## amorphous SiO2 bearing 4.1 fluorine atoms per square nanometer, bis(cyclopentadienyl)ruthenium adsorbed, 1.45 nm² cell
r²SCAN+rVV10 results
remark: one patch of a glass that a learned potential made; the slab has a lower form
adsorption-induced change in cell dipole moment, positive with the positive end outward: 0.10 e Å
ZPVE contribution to the adsorption energy: 0.02 eV
ΔS_ads (harmonic, 250 °C, 1 bar): -156 J/(mol K)

## pristine (100) surface of TiN, full inhibitor layer of phenylphosphonic acid (bound by PhPO3H2 → PC6H6O3* + ½ H2), 1.78 nm² cell, 4.5 molecules per nm²
RPBE//r²SCAN+rVV10 results
remark: r2SCAN+rVV10 missed its lab check on layers' densities and losses; its electronic state is in doubt
average reaction energy per molecule: -1.03 eV